Calculated properties

crystal	theory	remark	adsorption free energy in the harmonic approximation at 200 °C and 10 Pa [eV]	adsorption free energy in the harmonic approximation at 300 °C and 10 Pa [eV]	adsorption free energy in the harmonic approximation at 400 °C and 10 Pa [eV]
Ir(111) with adsorbed IrF$_{5}$	r2SCAN+rVV10//rev-vdW-DF2	the same calculation in rev-vdW-DF2 missed its lab check on binding energies	-2.85	-2.56	-2.27
Mo(110) with adsorbed MoBr$_{4}$	RPBE//rev-vdW-DF2	the same calculation in rev-vdW-DF2 missed its lab check on binding energies; some starts fell apart, so it may be short-lived	-2.64	-2.35	-2.07
adsorbed AlH$_{2}$I on the Al-terminated γ-TiAl(110) surface	optB88-vdW//rev-vdW-DF2	the same calculation in rev-vdW-DF2 missed its lab check on binding energies; a bond is so stretched that an adsorbate may be little more than its pieces	-0.84	-0.57	-0.30
HCN surface species on a NbSi$_{2}$(10$\bar{1}$2) slab with silicon termination	optB88-vdW//rev-vdW-DF2	the same calculation in rev-vdW-DF2 missed its lab check on binding energies	-0.81	-0.55	-0.28
SiH3N(C(CH3)(NCH3))(CH3) adsorbed on Si-terminated MnP-type RhSi(011) (axes b < a < c)	optB88-vdW//rev-vdW-DF2	the same calculation in rev-vdW-DF2 missed its lab check on binding energies; some starts fell apart, so it may be short-lived	-0.25	0.05	0.35
CH3Br adsorbed on Si-terminated tetragonal WSi2(112)	rev-vdW-DF2	this method missed its lab check on binding energies	0.63	0.83	1.04
Ir(C2H4)2Cp adsorbed on Si-terminated IrSi(011) (axes b < a < c)	rev-vdW-DF2	this method missed its lab check on binding energies; an adsorbed state has a lower form, perhaps behind a barrier	0.32	0.61	0.90
Al(C2H5)2Cp adsorbed on Al-terminated θ-CuAl2(001)	optB88-vdW//rev-vdW-DF2	the same calculation in rev-vdW-DF2 missed its lab check on binding energies	0.39	0.72	1.05
H$_{2}$O on the silicon-terminated (021) surface of C49-phase TiSi$_{2}$ (lattice parameters a < c < b)	rev-vdW-DF2	this method missed its lab check on binding energies	0.69	0.90	1.11
Si-terminated PtSi(011) slab (axes b < a < c) carrying adsorbed PtF$_{5}$	rev-vdW-DF2	this method missed its lab check on binding energies; some starts fell apart, so it may be short-lived	-5.06	-4.79	-4.53
Ru(10$\bar{1}$5) with adsorbed H$_{2}$	optB88-vdW//rev-vdW-DF2	the same calculation in rev-vdW-DF2 missed its lab check on binding energies	0.36	0.54	0.73
AlHF$_{2}$(ads) on RhAl(110) with Al/Rh termination	RPBE//rev-vdW-DF2	the same calculation in rev-vdW-DF2 missed its lab check on binding energies	-0.76	-0.50	-0.25